Task: estimate the DFT-HSE06 result for SiI2 (R-3).
Answer: calculated E$_{g}$ (direct) 3.07 eV